Q: What does rev-vdW-DF2 give for solid Mg(tmeda)(hfac)2 (molecular crystal, space group C2/c, 2 formula units per primitive cell) (remark: this method missed its lab check on differences between like compounds; probably too high, as the crystal has no thermal expansion or disorder)?
A: The entropy change from crystal to vapour at 298 K and a pressure of 1 bar is 263 J/(mol K).

Task: estimate the rev-vdW-DF2 result for solid Cr(C10H12O2)(CO)3 (C10H12O2 has SMILES CC1(c2ccccc2)OCCO1) (molecular crystal, space group P-1, 2 formula units per primitive cell) (remark: this method missed its lab check on differences between like compounds; probably too high, as the crystal has no thermal expansion or disorder).
Answer: entropy change from crystal to vapour at 298 K and a pressure of 1 bar 233 J/(mol K)

Task: estimate the rev-vdW-DF2 result for solid B3S3Br3 (SMILES BrB1SB(Br)SB(Br)S1) (molecular crystal, space group P21/c, 4 formula units per primitive cell) (remark: this method missed its lab check on differences between like compounds; probably too high, as the crystal has no thermal expansion or disorder).
Answer: entropy change from crystal to vapour at 298 K and a pressure of 1 bar 189 J/(mol K)

Task: estimate the rev-vdW-DF2 result for the volatilization of 2 formula units of crystalline CdBr₂ as one Cd₂Br₄ molecule (layered structure, space group P63mc, 2 formula units per primitive cell) (remark: this method missed its lab check on differences between like compounds; probably too high, as the crystal has no thermal expansion or disorder).
Answer: entropy change from crystal to vapour at 298 K and a pressure of 1 bar 231 J/(mol K)

Q: What does rev-vdW-DF2 give for solid AlCe(OtBu)7 (molecular crystal, space group R3, 1 formula unit per primitive cell) (remark: this method missed its lab check on differences between like compounds; probably too high, as the crystal has no thermal expansion or disorder)?
A: The entropy change from crystal to vapour at 298 K and a pressure of 1 bar is 256 J/(mol K).

Q: What does rev-vdW-DF2 give for solid Cr(C8H10O2)(CO)3 (C8H10O2 has SMILES COc1cccc(OC)c1) (molecular crystal, space group Pnma, 8 formula units per primitive cell) (remark: this method missed its lab check on differences between like compounds; probably too high, as the crystal has no thermal expansion or disorder; the volume may be wrong, to judge by measurements)?
A: The entropy change from crystal to vapour at 298 K and a pressure of 1 bar is 227 J/(mol K).

Q: What does rev-vdW-DF2 give for solid Fe(C14H14O) (C14H14O has SMILES CC(CC([O-])=C1C=CC=C1)c1cc[cH-]c1) (molecular crystal, space group P212121, 4 formula units per primitive cell) (remark: this method missed its lab check on differences between like compounds; probably too high, as the crystal has no thermal expansion or disorder)?
A: The entropy change from crystal to vapour at 298 K and a pressure of 1 bar is 215 J/(mol K).

Task: estimate the rev-vdW-DF2 result for solid Fe(C7H5Cl2)(C5H5) (C7H5Cl2 has SMILES ClC(Cl)=C[c-]1cccc1) (molecular crystal, space group P21/c, 4 formula units per primitive cell) (remark: this method missed its lab check on differences between like compounds; probably too high, as the crystal has no thermal expansion or disorder).
Answer: entropy change from crystal to vapour at 298 K and a pressure of 1 bar 225 J/(mol K)

Q: What does rev-vdW-DF2 give for solid Pb(C₄H₁₀NS)₂, where C₄H₁₀NS denotes the anion with SMILES CN(C)CC[S-] (molecular crystal, space group P212121, 4 formula units per primitive cell) (remark: this method missed its lab check on differences between like compounds; probably too high, as the crystal has no thermal expansion or disorder)?
A: The entropy change from crystal to vapour at 298 K and a pressure of 1 bar is 220 J/(mol K).

Q: What does rev-vdW-DF2 give for solid Ga(C7H14NOS)3 (C7H14NOS has SMILES CC(C)N(C(=O)[S-])C(C)C) (molecular crystal, space group P-1, 2 formula units per primitive cell, hypothetical packing copied from the In analogue) (remark: this method missed its lab check on differences between like compounds; probably too high, as the crystal has no thermal expansion or disorder)?
A: The entropy change from crystal to vapour at 298 K and a pressure of 1 bar is 298 J/(mol K).